First-principles data

Pb2Th5O12 [C2/m] / DFT-PBEsol / formation energy: -3.31 eV per atom